Compound & System & Method & Remark & Position of the band's lowest-lying mode in the harmonic approximation [cm⁻¹] & Harmonic vibrational frequency of the band's highest mode [cm⁻¹] \\
\hline
Si(100)-(2×1), with one NH2 and one H on each dimer, and every NH2 on the same side of the row & band of the rock of CH3 bonded to Si (the highest in wavenumber of 3 such; 3 modes per cell) at the reacting site after the step N-H* + SiMe3(NMe2) → N-SiMe3* + HNMe2, 1.2 nm² cell & r2SCAN+rVV10 & the product may have lower forms & 840 & 863 \\